Calculated properties

SiH$_{2}$CH$_{3}$ on Si-terminated NbSi$_{2}$(10$\bar{1}$2) with a preadsorbed CH$_{3}$ density of 7.8 × 10¹⁴ cm⁻², slab cell with a surface area of 1.53 nm²
functional: RPBE//rev-vdW-DF2
remark: the same calculation in rev-vdW-DF2 missed its lab check on clean surfaces; the surface itself rearranges; the layer rearranges into a higher form than its reference, and a lower one may exist; an adsorbed state may be short-lived; may include a further rebuilding of the surface
ΔE$_{f}$ (vs. CH$_{4}$(g), SiH$_{4}$(g), H$_{2}$(g)): 1.21 eV
change in adsorption energy relative to the clean surface (positive = weaker binding): 1.28 eV

atomic H adsorbed on Al/Rh-terminated RhAl(110) precovered with 7.9 CH3 per nm², 1.01 nm² cell
functional: RPBE//rev-vdW-DF2
remark: the same calculation in rev-vdW-DF2 missed its lab check on clean surfaces
formation energy referenced to gas-phase H$_{2}$: -0.01 eV
change in adsorption energy relative to the clean surface (positive = weaker binding): 0.36 eV

Rh(C2H4)2Cp adsorbed on Rh(211) precovered with 11.2 H per nm², 1.78 nm² cell
functional: rev-vdW-DF2
remark: this method missed its lab check on clean surfaces
formation energy (against Rh(C2H4)2Cp(g)): -2.26 eV
change in adsorption energy relative to the clean surface (positive = weaker binding): 0.71 eV

P on In's site near the interface of pseudomorphic In0.5Ga0.5As on InP(001), 6.8 Å into the InP from interface 1, at a site bonded to 4 P, Fermi level at the VBM of In0.5Ga0.5As, against black P and tetragonal In
functional: HSE06
remark: one site in one model; a hybrid's energy for a metal is a doubtful reference; not checked against measurements
E$_{f}$ (q = +2): 1.75 eV
E$_{f}$ (q = +1): 2.22 eV
E$_{f}$ (q = 0): 2.80 eV
E$_{f}$ (q = -1): 4.07 eV

NH2 adsorbed on Ir(111) precovered with 1.2 (Cp) per nm², 1.61 nm² cell
functional: rev-vdW-DF2
remark: this method missed its lab check on clean surfaces
formation energy referenced to gas-phase NH$_{3}$ and H$_{2}$: -0.32 eV

V_N near the Si$_{3}$N$_{4}$/GaN(1$\bar{1}$00) interface, 4.4 Å into the GaN from interface 2, at a site bonded to 4 Ga, Fermi level at the VBM of GaN, against N2 molecules
functional: HISS
remark: one site in one model; not checked against measurements
E$_{f}$ (q = +1): 1.11 eV
E$_{f}$ (q = 0): 4.62 eV
E$_{f}$ (q = -1): 8.21 eV

CCHCHCHO* on Pt(111)
functional: rev-vdW-DF2
remark: this method missed its lab check
ΔE$_{f}$ (vs. CH$_{4}$(g), H$_{2}$O(g), H$_{2}$(g)): 4.71 eV

O_i at the a-SiO$_{2}$/a-InGaZnO$_{4}$ interface (model no. 2), 6.3 Å into the amorphous InGaZnO4 from interface 2, bonded to 1 Ga + 1 In + 1 Zn at charge +2, bonded to 1 Ga + 1 In + 1 Zn at charge -2, Fermi level at the VBM of amorphous InGaZnO4, against O2 molecules
functional: HSE06
remark: one site in one model; the defect moves or rebonds away from this site; its depth differs with its charge; not checked against measurements
E$_{f}$ (q = -1): 3.19 eV

interstitial O defect in the near-interface region of an amorphous HfO$_{2}$/monolayer MoS$_{2}$ stack, 0.1 Å into the monolayer MoS2 from interface 2, bonded to 3 Hf at charge +2, bonded to 3 Hf at charge -2, Fermi level at the VBM of monolayer MoS2, against O2 molecules
functional: r²SCAN+rVV10
remark: one site in one model; the defect moves or rebonds away from this site; its depth differs with its charge; not checked against measurements
E$_{f}$ (q = -2): 2.06 eV

O vacancy near the o-Hf$_{0.5}$Zr$_{0.5}$O$_{2}$(100)/a-Al$_{2}$O$_{3}$ interface, 5.9 Å into the orthorhombic Hf0.5Zr0.5O2 from interface 1, at a site bonded to 1 Hf + 2 Zr, Fermi level at the VBM of orthorhombic Hf0.5Zr0.5O2, against O2 molecules
functional: HISS
remark: one site in one model; the defect moves or rebonds away from this site; not checked against measurements
E$_{f}$ (q = +2): -3.47 eV

O vacancy in the interfacial region between Al$_{2}$O$_{3}$ and the Ga-terminated GaAs(001) substrate, 1.3 Å into the amorphous Al2O3 from interface 2, the lower cation-terminated (001) face of GaAs against Al2O3, at a site bonded to 2 Al + 1 Ga, Fermi level at the VBM of GaAs, against O2 molecules
functional: HSE06
remark: one site in one model; not checked against measurements
E$_{f}$ (q = +1): 3.69 eV
E$_{f}$ (q = 0): 4.42 eV

interstitial Si near the interface of HfO2/SiO2 on Si(001), 1.3 Å into the amorphous HfO2 from interface 2, the first interface of SiO2 with HfO2, bonded to 1 Hf + 3 O at charge +2, bonded to 3 O + 1 Si at charge 0, Fermi level at the VBM of Si, against Si
functional: HSE06
remark: one site in one model; includes a wider rearrangement of the stack; its depth differs with its charge; not checked against measurements
E$_{f}$ (q = +2): 0.56 eV
E$_{f}$ (q = +1): 1.55 eV

N_O point defect close to the interface of amorphous Al$_{2}$O$_{3}$ on amorphous InGaZn$_{4}$O$_{7}$, 0.3 Å into the amorphous Al2O3 from interface 1, at a site bonded to 1 Al + 1 Ga + 2 Zn, Fermi level at the VBM of amorphous InGaZn4O7, against N2 molecules and O2 molecules
functional: r2SCAN
remark: one site in one model; not checked against measurements
E$_{f}$ (q = -1): 5.14 eV

V_Ga near the Al$_{2}$SiO$_{5}$/(0001)-oriented GaN interface, 0.8 Å into the GaN from interface 1, the Ga face, (0001), of GaN against Al2SiO5, at a site bonded to 3 N + 1 O, Fermi level at the VBM of GaN, against α-Ga
functional: HISS
remark: one site in one model; a broken-symmetry spin state; a hybrid's energy for a metal is a doubtful reference; not checked against measurements
E$_{f}$ (q = 0): 7.47 eV

interstitial H near the interface of pseudomorphic In0.5Ga0.5P on GaAs(001), 0.4 Å into the GaAs from interface 1, bonded to 1 P at charge +1, bonded to 1 Ga at charge -1, Fermi level at the VBM of GaAs, against H2 molecules
functional: HISS
remark: one site in one model; not checked against measurements
E$_{f}$ (q = +1): 0.41 eV
E$_{f}$ (q = 0): 1.90 eV

H interstitial near the amorphous La$_{2}$O$_{3}$/amorphous SiO$_{2}$ interface, 5.5 Å into the amorphous La$_{2}$O$_{3}$ layer from interface #1, charge-+2 geometry bonded to 1 La + 1 O, charge--1 geometry bonded to 4 La, E$_{F}$ at a-La$_{2}$O$_{3}$ VBM, against the H$_{2}$ molecule
functional: HSE06
remark: one site in one model; includes a wider rearrangement of the stack; not converged with the cell's size; its depth differs with its charge; not checked against measurements
E$_{f}$ (q = +1): -3.36 eV

N adatom on Ru(0001) with 1.9 1,3-cyclohexadiene molecules per nm² preadsorbed, 1.59 nm² cell, chd: 1,3-cyclohexadiene
functional: optB88-vdW//rev-vdW-DF2
remark: the same calculation in rev-vdW-DF2 missed its lab check on clean surfaces
formation energy referenced to gas-phase NH$_{3}$ and H$_{2}$: -0.34 eV

CH$_{2}$NCHCH(ads) on Ni$_{2}$Al$_{3}$(10$\bar{1}$1) with Al termination
functional: RPBE//rev-vdW-DF2
remark: the same calculation in rev-vdW-DF2 missed its lab check
ΔE$_{f}$ (vs. CH$_{4}$(g), NH$_{3}$(g), H$_{2}$(g)): 3.64 eV

Mo(cyclo[C(CH2)CHCHCHCHCH])(PhMe) adsorbed on Mo(110) precovered with 9.1 O per nm², slab cell with a surface area of 1.75 nm²
functional: r²SCAN+rVV10//rev-vdW-DF2
remark: the same calculation in rev-vdW-DF2 missed its lab check on clean surfaces
formation energy relative to Mo(s), CH$_{4}$(g) and H$_{2}$(g): 14.09 eV

interstitial H near the interface of Hf$_{0.5}$Zr$_{0.5}$O$_{2}$/SiO$_{2}$ on Si(001), 0.6 Å into the amorphous SiO2 from interface 2, the first interface of SiO2 with Hf0.5Zr0.5O2, bonded to 1 O at charge +1, bonded to 1 Hf at charge -1, Fermi level at the VBM of Si, against H2 molecules
functional: r2SCAN
remark: one site in one model; its depth differs with its charge; not checked against measurements
E$_{f}$ (q = -1): 0.39 eV

Al(CH2CHCH2)(C2H5) adsorbed on Al-terminated NiAl(100)
functional: r²SCAN+rVV10//rev-vdW-DF2
remark: the same calculation in rev-vdW-DF2 missed its lab check; some starts fell apart, so it may be short-lived
formation energy relative to Al(s), CH$_{4}$(g) and H$_{2}$(g): 2.61 eV

SiH$_{3}$SiH$_{2}$ on Si-terminated tetragonal MoSi$_{2}$(112) in the presence of preadsorbed fluorine (16.9 × 10¹⁴ atoms/cm²), slab cell with a surface area of 1.24 nm²
functional: RPBE//rev-vdW-DF2
remark: the same calculation in rev-vdW-DF2 missed its lab check on clean surfaces; the surface itself rearranges; the layer rearranges into a higher form than its reference, and a lower one may exist; the layer has a lower arrangement that the search missed; may include a further rebuilding of the surface
formation energy referenced to gas-phase SiH$_{4}$ and H$_{2}$: 1.45 eV
change in adsorption energy relative to the clean surface (positive = weaker binding): 1.82 eV

SiCl$_{3}$ adsorbed on a silicon-terminated Mo$_{3}$Si(110) slab precovered with 8.9 oxygen atoms per nm², slab cell with a surface area of 1.35 nm²
functional: r²SCAN+rVV10//rev-vdW-DF2
remark: the same calculation in rev-vdW-DF2 missed its lab check on clean surfaces; the layer has a lower arrangement that the search missed
ΔE$_{f}$ (vs. HCl(g), SiH$_{4}$(g), H$_{2}$(g)): -2.99 eV

CF$_{2}$CCHC(CF$_{2}$)O on the θ-CuAl$_{2}$(101) surface terminated by Al and Cu
functional: optB88-vdW//rev-vdW-DF2
remark: the same calculation in rev-vdW-DF2 missed its lab check
E$_{f}$ (vs. H$_{2}$O(g), CH$_{4}$(g), HF(g), H$_{2}$(g)): 7.98 eV

H interstitial near the Si(001) interface with Si$_{4}$O$_{5}$N$_{2}$, 1.3 Å into the Si from interface 1, bonded to 1 N at charge +1, bonded to 1 Si at charge -1, Fermi level at the VBM of Si, against H2 molecules
functional: HISS
remark: one site in one model; its depth differs with its charge; not checked against measurements
E$_{f}$ (q = +1): -0.41 eV

V_Ga near the SiO$_{2}$/(1$\bar{1}$00)-oriented GaN interface, 6.3 Å into the GaN from interface 1, at a site bonded to 4 N, Fermi level at the VBM of GaN, against α-Ga
functional: HISS
remark: one site in one model; a broken-symmetry spin state; a hybrid's energy for a metal is a doubtful reference; not checked against measurements
E$_{f}$ (q = +1): 6.70 eV

a Ga vacancy near the interface of Al2O3 on As-terminated In0.5Ga0.5As(001), 2.4 Å into the In0.5Ga0.5As from interface 1, the upper As-terminated (001) face of In0.5Ga0.5As against Al2O3, at a site bonded to 4 As, Fermi level at the VBM of In0.5Ga0.5As, against α-Ga
functional: HSE06
remark: one site in one model; includes a wider rearrangement of the stack; not converged with the cell's size; a hybrid's energy for a metal is a doubtful reference; not checked against measurements
E$_{f}$ (q = -1): 1.88 eV
E$_{f}$ (q = -3): 3.42 eV

V_Si near the interface of HfO$_{2}$/SiO$_{2}$ on Si$_{0.75}$Ge$_{0.25}$(001) strained to Si, 7.3 Å into the Si0.75Ge0.25 from interface 4, the lower (001) face of Si0.75Ge0.25 against SiO2, at a site bonded to 1 Ge + 3 Si, Fermi level at the VBM of Si0.75Ge0.25, against Si
functional: HISS
remark: one site in one model; includes a wider rearrangement of the stack; not converged with the cell's size; not checked against measurements
E$_{f}$ (q = -1): 4.69 eV

SiHCl$_{2}$ adsorbed on Ni/Si-terminated NiSi(111) precovered with 0.6 iPr-dad per nm², 1.54 nm² cell, iPr-dad: 1,4-diisopropyl-1,4-diazabutadiene
functional: r²SCAN+rVV10//rev-vdW-DF2
remark: the same calculation in rev-vdW-DF2 missed its lab check on clean surfaces
ΔE$_{f}$ (vs. HCl(g), SiH$_{4}$(g), H$_{2}$(g)): -2.97 eV

a-La$_{2}$O$_{3}$/a-HfO$_{2}$ interface with a nearby oxygen vacancy, distance to interface 2 = 0.4 Å, in a-La$_{2}$O$_{3}$, neighbors 1 × Hf, 3 × La, E$_{F}$ − E$_{VBM}$(a-La$_{2}$O$_{3}$) = 0, μ from the O$_{2}$ molecule
functional: r2SCAN
remark: one site in one model; not checked against measurements
E$_{f}$ (q = +1): 3.51 eV
E$_{f}$ (q = 0): 6.65 eV

interstitial O near the interface of amorphous HfO2 on amorphous InGa3Zn2O8, 0.7 Å into the amorphous HfO2 from interface 1, bonded to 1 O at charge +2, bonded to 2 Hf + 2 Zn at charge -2, Fermi level at the VBM of amorphous InGa3Zn2O8, against O2 molecules
functional: HSE06
remark: one site in one model; its depth differs with its charge; not checked against measurements
E$_{f}$ (q = +1): -0.67 eV

SiHCl2 adsorbed on Si-terminated IrSi(011) (axes b < a < c) precovered with 2.5 CH2CHCH2 per nm², 1.57 nm² cell
functional: optB88-vdW//rev-vdW-DF2
remark: the same calculation in rev-vdW-DF2 missed its lab check on clean surfaces
ΔE$_{f}$ (vs. HCl(g), SiH$_{4}$(g), H$_{2}$(g)): -2.83 eV